First-principles data

monoclinic ZnPb2I6 (C2/m, no. 12) by rVV10 -> directionally averaged hole effective mass (harmonic mean) 1.204 m_e, Hill-averaged shear modulus G_H 5.36 GPa, polycrystalline Young's modulus (Hill) 14.43 GPa, Voigt-Reuss-Hill Poisson ratio ν_VRH 0.347
monoclinic K2SnHfTeSe3 (Pm, no. 6) by PBEsol -> formation energy -1.0 eV/atom
trigonal Pt4Se3S5 (P3m1, no. 156) by HSE06+D3(BJ) (remark: doubtful: it relaxed to a cell whose proportions differ from the given one's by over 8%; without LO-TO splitting) -> ω_max(Γ) 367 cm⁻¹
orthorhombic TaWTi2Si4 (Pmm2, no. 25) by r²SCAN -> V/N 15 Å³ per atom